Simulation summary

- hexagonal NbB$_2$ (P6/mmm), Cr diffusion by exchange with a vacancy, Nb-site substitutional–vacancy pair, vacancy also on the Nb site: r2SCAN meta-GGA (remark: this method missed its lab check; the ideal crystal is unstable in this method) extrinsic diffusion activation energy (fixed vacancy concentration) 5.42 eV